Simulation summary

[PBEsol ΔSCF on r²SCAN+rVV10 geometries] hydroxylated α-Al2O3(1-102), with 4.1 terminal OH and 4.1 bridging OH per nm², surface O atom (bonded to 4 Al; 3.5 Å below the surface's top heavy atom; O-Al 1.83 to 2.13 Å; one of 5 alike): core-level O 1s binding energy (from the vacuum level, calibrated to one measured line) = 535.61 eV, core-level O 1s binding-energy shift (relative to the substrate's own line) = -0.26 eV
[PBEsol ΔSCF on r²SCAN+rVV10 geometries] dried amorphous SiO2, with strained, exposed Si and 1.4 free OH per nm², O atom (in C4H10O3P; bonded to P; accepting an H bond from O) of reacted BuPO3H2 (split into C4H10O3P (on Si) and H (on O)), coverage 0.69 per nm² (remark: its lab check passed, but had no case like this; one small patch, and a learned potential made the glass; the surface is metastable, as it has a lower form; other products may be lower): core-level O 1s binding energy (from the vacuum level of the adsorbate-free surface, calibrated to one measured line) = 537.20 eV, core-level O 1s binding-energy shift (relative to the substrate's own line) = -0.98 eV
[r²SCAN ΔSCF on r²SCAN+rVV10 geometries] hydroxylated (-111) surface of monoclinic HfO2 with 2.3 terminal and 2.3 bridging OH groups per nm², surface O atom (bonded to 2 H and Hf; donating an H bond to O; 0.4 Å above the adsorbate-free surface's top heavy atom) beside reacted HCOOH (split into CHO2 (on Hf) and H (on O)), coverage = 0.76/nm2 (remark: its lab check passed, but had no case like this; other products may be lower): core-level O 1s binding energy (from the vacuum level of the adsorbate-free surface, calibrated to one measured line) = 538.46 eV, core-level O 1s binding-energy shift (relative to the substrate's own line) = 3.26 eV, initial-state part of the O 1s shift (relative to the substrate's own line) = 1.32 eV, final-state (screening) part of the O 1s shift (relative to the substrate's own line) = 1.94 eV
[r²SCAN ΔSCF on r²SCAN+rVV10 geometries] Si(100)-(2×1):H,OH with one of each on every dimer and all OH along the same edge of the row, surface O atom (bonded to Si, and to Hf of the adsorbate; level with the adsorbate-free surface's top heavy atom; one of 2 alike) beside the adsorbed product of the step O-H* + O-HfCl3* → (O)2HfCl2* + HCl (earlier: HfCl4 binds at O-H and loses Cl as HCl), coverage = 0.85/nm2 (remark: its lab check passed, but had no case like this; the product may have lower forms): core-level O 1s binding energy (from the vacuum level of the adsorbate-free surface, calibrated to one measured line) = 535.68 eV
[PBEsol ΔSCF on r²SCAN+rVV10 geometries] clean Si-Co-Si trilayer-terminated CoSi2(111), O atom (in CHO; bonded to C, and to Si of the surface) of reacted HCOOH (split into OH (on Si) and CHO (on Co and Si)), coverage = 0.91/nm2 (remark: its lab check passed, but had no case like this; other products may be lower): core-level O 1s binding energy (from the Fermi level, calibrated to one measured line) = 531.84 eV
[PBEsol ΔSCF on r²SCAN+rVV10 geometries] bare NiAl(110), O atom (bonded to H and C, and to Al of the surface) of intact adsorbed HCOOH, coverage 1.08 per nm² (remark: its lab check passed, but had no case like this): core-level O 1s binding energy (from the Fermi level, calibrated to one measured line) = 532.82 eV
[RPBE ΔSCF on r²SCAN+rVV10 geometries] (110) surface of molybdenum with a 2×1 superstructure of oxygen in threefold hollows at half-monolayer coverage, O atom (bonded to Ru) of intact adsorbed RuO4, coverage = 0.89/nm2 (remark: its lab check passed, but had no case like this; partly dissociated, with a bond stretched by over 18%; at best metastable, as a reacted form is lower; a bond of the surface opens): core-level O 1s binding energy (from the Fermi level, calibrated to one measured line) = 530.46 eV
[RPBE ΔSCF on r²SCAN+rVV10 geometries] bare Ir(111) surface, O atom (in O2; bonded to O, and to 2 Ir of the surface) of reacted O3 (split into O2 (on Ir) and O (on Ir)), coverage = 0.98/nm2 (remark: other products may be lower): core-level O 1s binding energy (from the Fermi level, calibrated to one measured line) = 531.37 eV